Computed values

When the Mg-In-Ga compound Mg6InGa5 [Immm] is calculated with DFT (r2SCAN), the number of electrons in occupied 5s states per In atom is 1.4, the occupied In 5s band center relative to the Fermi level is -5.60 eV, the number of electrons in occupied 5p states per In atom is 2.7, the occupied In 5p band center relative to the Fermi level is -3.30 eV, the number of electrons in occupied 4s states per Ga atom is 1.5 and the occupied Ga 4s band center relative to the Fermi level is -5.99 eV.